Calculated properties

monoclinic HfO2 (P21/c), Te on O's site, on the O site with 4 Hf neighbours at a mean 2.20 Å, net spin 1 μB at charge +5 and 0 μB at charge +4, in a metastable form at charge +4 by DFT-HSE06 (remark: it has rearranged away from the named sites; one charge is never the lowest (negative U); an unsure charge correction; such values missed their lab check) -> emission width at 0 K (electron capture at charge +5) 0.46 eV